{"compound": "InGaS2", "space_group": "P63mc", "system": "sheet, 3 layers", "method": "r2SCAN+D3(BJ)", "electron band mass [m_e]": 0.22}
{"compound": "LaInZnTeSe2", "space_group": "Pm", "method": "r2SCAN", "electron band mass [m_e]": 0.29}